cubic barium titanate / r2SCAN meta-GGA / total energy with respect to the Amm2 structure 8.39 meV/atom